layered hexagonal AlN alloyed with Be and Si (16.7% and 16.7% of the cation sublattice, respectively), flat layers imposed (stress-free, one quasi-random Al32Be8Si8N48 cell) was studied in HSE06 on r2SCAN+rVV10 geometries (remark: this method missed its lab check), where its theoretical band gap (counting any defect levels) equals 4.16 eV.
Within LAK with a full core hole on r2SCAN geometries, an O atom (neighbours Ga at 1.85 Å (which has 4 O), Ga at 1.96 Å (4 O), Zn at 2.01 Å (4 O), Ga at 2.25 Å (5 O); 3.12 Å from the defect) at an O vacancy (charge +2; the missing O was bonded to 1 Ga and 2 Zn; nearest metals Ga at 2.3 Å, Zn at 2.9 Å, Ga at 2.9 Å, Zn at 2.9 Å and Ga at 3.3 Å) in amorphous Ga-Zn oxide (Ga:Zn = 5:1) (remark: such values missed their lab check; a learned potential made the glass) is found to have an O K-edge absorption onset shift relative to the same atom without the defect of -0.11 eV and an O K-edge XAS centroid shift vs. the same atom in the defect-free structure of 0.17 eV.